| Compound | Symmetry | Functional | Reflectivity (450 nm) [%] | Reflectivity (550 nm) [%] | Reflectivity (633 nm) [%] | Reflectivity (650 nm) [%] |
|---|---|---|---|---|---|---|
| W-Ru compound W3Ru | Pm-3n | DFT (r2SCAN) | 63 | 61 | 62 | 62 |
| Y6CTe3S2 | C2/m | DFT (r2SCAN) | 25 | 31 | 28 | 27 |
| Mg-Ir-Sn compound MgIrSn | P4/nmm | DFT (r2SCAN) | 42 | 46 | 51 | 51 |
| nickel cobalt telluride NiCoTe4 | C2/m | r²SCAN+rVV10 | 53 | 56 | 58 | 59 |